First-principles data

| Crystal | Symmetry | Theory | Result |
|---|---|---|---|
| LuBi2O4I | P4/mmm | r²SCAN | Fröhlich electron–LO-phonon coupling constant α for the conduction band 1.20; large electron polaron binding energy 49.9 meV; Fröhlich polaron coupling constant αh of valence-band holes 2.89; Eb of the large hole polaron 117.6 meV; average LO phonon energy 41 meV; electronic dielectric constant used for the polaron calculation 5.97 |
| ZnSO4 | I-4 | r²SCAN | Fröhlich electron–LO-phonon coupling constant α for the conduction band 2.81; large electron polaron binding energy 156.1 meV; average LO phonon energy 54 meV; electronic dielectric constant used for the polaron calculation 2.33; ε_static (polaron model input) 4.6 |